Computed values

V4Mo4Cr (I4/mmm) / r2SCAN / N(EF) 0.67 per eV per atom
AsSY2 (R-3m, No. 166) / r2SCAN / N(EF) 0.30 per eV per atom
Cu3InPd4 (I4/mmm, No. 139) / r2SCAN / N(EF) 0.26 per eV per atom
Au2RhY (I4/mmm, No. 139) / r2SCAN / N(EF) 0.28 per eV per atom
Ge4TaV (C2/m, No. 12) / r2SCAN / N(EF) 0.33 per eV per atom
AmCu2 (P6/mmm, No. 191) / r2SCAN / N(EF) 0.60 per eV per atom
Y8SnGe5 (I-4) / r2SCAN / N(EF) 0.070 per eV per atom
CrMn3Ni12 (P4/mmm, No. 123) / r2SCAN / N(EF) 0.58 per eV per atom
IrNi5 (Amm2, No. 38) / r2SCAN / N(EF) 1.26 per eV per atom
Ge2NSr2Tc2 (C2/m, No. 12) / r2SCAN / N(EF) 0.44 per eV per atom
HoGa6 (P4/nbm) / r2SCAN / N(EF) 0.15 per eV per atom
ZnMn3N2 (P63/mmc) / r2SCAN / N(EF) 0.31 per eV per atom